First-principles data

According to r²SCAN+rVV10, the etch step (*Si)3SiCl + Cl(g) → (*Si)2SiCl2 + *Si• (Cl• breaking the Si-Si back bond) on Si(111), with one Cl on each top Si atom (1.15 nm² cell) (remark: its electronic state is in doubt; the etchant has already bound at the start; the saddle may be that of another motion) has a ZPE correction to the activation energy (from the start of the reaction path) of -0.02 eV.

At the r²SCAN+rVV10 level, a 2-atom W cluster on the bare TiC(100) surface (energetically best arrangement flat on the substrate) shows a minimum W–W distance within the cluster of 2.54 Å, a shortest interatomic distance to C in the surface of 1.99 Å, a Bader charge transfer from the cluster to the support (positive when the cluster loses electrons) of 1.25 e, a μ_spin(cluster), Hirshfeld of 0.8 Bohr magnetons and a cluster–support adhesion energy, E_adh (gas-phase cluster fixed in the adsorbed geometry as reference, positive for binding) of 7.49 eV.

According to B3LYP-D4/C-PCM, the third transition state in the aqueous cleavage of the Ge-O bond of Ge(OH)3-OSiH3 (a cluster model of SiGe's oxide) by H3PO4 (3 further explicit waters, etchant at 1 mol/L, associative path; at this point: Ge-O breaks) has a Ge-O bond distance (bond to the leaving group) of 2.576 Å and an imaginary-mode frequency ν_i (magnitude) of 62 cm^-1.

According to PBE0-D3(BJ)/SMD//B3LYP-D4 with 12 explicit outer waters, the aqueous equilibrium [Zn(H2PO4)(H2O)5]⁺ ⇌ [Zn(HPO4)(H2O)5] + H⁺ (ligand, in any protonation state: phosphate) (remark: the same calculation in ωB97M-V/SMD missed its lab check; the method's mean absolute error on like measurements is 2.2 log units) has a pKa value at 25 °C of 0.9.